Calculated properties

Calculations on tetragonal SrZn₂Al₂ (100) (I4/mmm, #139) (6.3 Å thick layer) with PET-OMAD-S (machine-learned potential) yield a surface energy of 0.93 J/m².
With r²SCAN+D3(BJ)-ATM, we obtain for the (11-20) surface of BiGaO3 (R-3) (7.8 Å film) a surface energy of 0.81 J/m².
Calculations on rhombohedral Co₃Al₄ (0001) (R3̄m, #166) (6.4 Å thick layer) with DFT (r2SCAN) yield a surface energy of 1.86 J/m².
Calculations on tetragonal Ta₄CoP (101) (P4/mcc, #124) (3.8 Å thick layer) with DFT (r2SCAN) yield a surface energy of 2.56 J/m².
Calculations on the (010) surface of Ti3Ru3Ni2Al2 (Amm2) (8.3 Å film) with vdW-DF2 (remark: doubtful: it includes the strain energy of another functional's geometry) yield a surface energy of 1.62 J/m².
Calculations on the (100) surface of AgSnBi (I4mm) (8.4 Å film) with PET-OMat-S (machine-learned potential) yield a surface energy of 0.39 J/m².
Calculations on hexagonal TiAuAl (112̄0) (P6̄m2, #187) (8.7 Å thick layer) with DFT-PBEsol yield a surface energy of 1.85 J/m².
Calculations on tetragonal La₄PdNi (101) (P4/mcc, #124) (7.1 Å thick layer) with DFT-PBEsol yield a surface energy of 0.89 J/m².
With DFT-PBEsol, we obtain for monoclinic PbSnSSe (010) (Cm, #8) (10.6 Å thick layer) a surface energy of 0.41 J/m².
With DFT (r2SCAN), we obtain for hexagonal Be₂Ru (101̄0) (P6₃/mmc, #194) (11.2 Å thick layer) a surface energy of 3.07 J/m².
Calculations on tetragonal Co₂Fe (101) (I4/mcm, #140) (8.6 Å thick layer) with DFT-PBEsol yield a surface energy of 2.08 J/m².
Calculations on the (0001) surface of Pd3AuSn2Sb6 (R-3) (7.5 Å film) with N12 (remark: doubtful: it includes the strain energy of another functional's geometry) yield a surface energy of 0.78 J/m².
With DFT-PBEsol, we obtain for orthorhombic HfTi₅In₆ (001) (Immm, #71) (12.6 Å thick layer) a surface energy of 1.40 J/m².
With SCAN, we obtain for the (001) surface of PbTe2 (Pnnm) (4.7 Å film) (remark: doubtful: it includes the strain energy of another functional's geometry) a surface energy of 0.16 J/m².
With DFT-PBEsol, we obtain for tetragonal Li₂SrSnSe₄ (100) (I4̄2m, #121) (10.5 Å thick layer) a surface energy of 0.37 J/m².
With PET-OMat-S (machine-learned potential), we obtain for tetragonal SrMg₃La₂ (101) (P4/mmm, #123) (15.1 Å thick layer) a surface energy of 0.67 J/m².
Calculations on orthorhombic Co₄Ni₃ (100) (Immm, #71) (4.9 Å thick layer) with MEAM (force field) yield a surface energy of 2.03 J/m².
With PET-MAD-S 1.6 (machine-learned potential), we obtain for the (100) surface of BaCuSnSb (Cmcm) (11.8 Å film) a surface energy of 0.74 J/m².
Calculations on tetragonal ordered Ta₀.₅Nb₀.₅C (001) (I4₁/amd, #141) (11.1 Å thick layer) with vdW-DF (remark: doubtful: it includes the strain energy of another functional's geometry) yield a surface energy of 1.47 J/m².
Calculations on monoclinic TlInF₃ (010) (C2/m, #12) (8.7 Å thick layer) with hybrid DFT (HSE06) (remark: doubtful: it includes the strain energy of another functional's geometry) yield a surface energy of 0.21 J/m².
With rev-vdW-DF2, we obtain for tetragonal ZrNiGe (100) (P4/nmm, #129) (13.3 Å thick layer) (remark: doubtful: it includes the strain energy of another functional's geometry) a surface energy of 2.28 J/m².
Calculations on the (11-20) surface of ScZn2 (P6/mmm) (6.4 Å film) with DFT-PBEsol yield a surface energy of 1.67 J/m².
Calculations on tetragonal V₄Al₃ (100) (I4/mmm, #139) (6.2 Å thick layer) with SevenNet-l3i5 (machine-learned potential) yield a surface energy of 2.13 J/m².
Calculations on the (110) surface of Pb3Se2Te (P2/m) (3.8 Å film) with DFT-PBEsol yield a surface energy of 0.50 J/m².
Calculations on the (100) surface of In4AlPAs4 (I-4m2) (6.3 Å film) with DFT-PBEsol yield a surface energy of 0.66 J/m².
Calculations on monoclinic BaZnP (100) (C2/m, #12) (11.4 Å thick layer) with PET-MAD-S 1.6 (machine-learned potential) yield a surface energy of 0.77 J/m².
With DFT-PBEsol, we obtain for the (001) surface of Au5Cu2 (C2/c) (10.9 Å film) (remark: doubtful: the cells may differ in a second way, such as a distortion that only some of them made, so their differences needn't come from the stated change) a surface energy of 1.21 J/m².
With MACE-MPA-0 (machine-learned potential), we obtain for hexagonal MoRuGe (112̄0) (P6̄m2, #187) (4.2 Å thick layer) a surface energy of 1.93 J/m².
Calculations on the (100) surface of RbLiCl2 (Cmcm) (4.1 Å film) with PET-OMat-S+D3(BJ) (machine-learned potential) yield a surface energy of 0.31 J/m².
With hybrid DFT (HSE06), we obtain for tetragonal ordered Mg₂.₅Zn₀.₅Ga₂ (110) (P4/mmm, #123) (9.3 Å thick layer) (remark: doubtful: it includes the strain energy of another functional's geometry) a surface energy of 0.63 J/m².
With MACE-MPA-0 (machine-learned potential), we obtain for tetragonal BaCuAs (110) (I4₁md, #109) (4.7 Å thick layer) a surface energy of 0.54 J/m².
Calculations on orthorhombic Pd₃Ge (010) (Pnma, #62) (11.6 Å thick layer) with r²SCAN+SOC (remark: doubtful: it includes the strain energy of another functional's geometry) yield a surface energy of 1.64 J/m².